DFT results

DD-PBE0 on HSE06 geometries run on tetragonal SrTiO3 (I4/mcm, no. 140), titanium-site copper (Cu(Ti)), charge -1, spin 1, about C1 symmetry, nucleus: Sr with 12 O at 2.67 to 2.87 Å, 3.34 Å from the atom with the most spin, mean of 6 alike (remark: some of the distortion may be the host's own; the isotropic part lacks core polarization) finished: isotropic hyperfine interaction constant A_iso for ⁸⁷Sr = 0.47 MHz, dipolar hyperfine coupling constant T of ⁸⁷Sr (A∥ = a_iso + 2T) = -0.04 MHz